Calculated properties

Ti2Mo2Rh intermetallic (I4/mmm)
functional: r2SCAN
lattice constant a: 3.117 Å
lattice constant c: 15.72 Å
density: 8.493 g/cm³
mean distance to the nearest neighbour: 2.686 Å
shortest distance between two atoms: 2.669 Å

TaNbC2 (R3m), S substituting for C (site 5 of 8), 12.5% S
functional: r2SCAN
lattice constant a: 3.175 Å
lattice constant c: 64.86 Å
mean distance from the doped site to its 6 nearest neighbours: 2.655 Å
change in volume per atom: 5.502 %

PtSSb (P213), Br_S, 1 in every 8 substituted
functional: r2SCAN
lattice constant a: 6.290 Å
mean distance from the doped site to its 4 nearest neighbours: 2.751 Å
change in volume per atom: 2.274 %

scandium zinc vanadium oxide ScZnVO4 (Imma)
functional: r2SCAN
lattice constant a: 5.877 Å
lattice constant b: 6.151 Å
lattice constant c: 8.625 Å

S2Se4Sn3 (P-3m1), P_S, 12.5% P substitution
functional: r²SCAN+D3(BJ)
lattice constant a: 3.792 Å
lattice constant c: 18.13 Å
mean distance from the doped site to its 3 nearest neighbours: 2.590 Å
change in volume per atom: -0.362 %

MnPd6Ni intermetallic (P4/mmm)
functional: r2SCAN
lattice constant a: 3.863 Å
lattice constant c: 7.743 Å

strontium molybdenum oxide Sr2MoO4 (Fmmm)
functional: r2SCAN
lattice constant a: 5.513 Å
lattice constant b: 5.517 Å
lattice constant c: 12.96 Å
density: 5.650 g/cm³
mean distance to the nearest neighbour: 2.135 Å
mean distance from Mo to its 6 nearest neighbours: 2.004 Å

scandium niobium boride ScNb2B6 (P-31m)
functional: r2SCAN
lattice constant a: 5.372 Å
lattice constant c: 3.368 Å